Simulation summary

| Crystal | Space group | Theory | Mean linear thermal expansion at 300 K in the full quasi-harmonic approximation by r2SCAN+U [10⁻⁶/K] | Share of the positive part of the expansion at 300 K that modes with a negative Grüneisen parameter cancel, by r2SCAN+U [%] |
|---|---|---|---|---|
| rhombohedral GaFeBi2O6 | R3, rhombohedral | r2SCAN+U | 10.9 | 6 |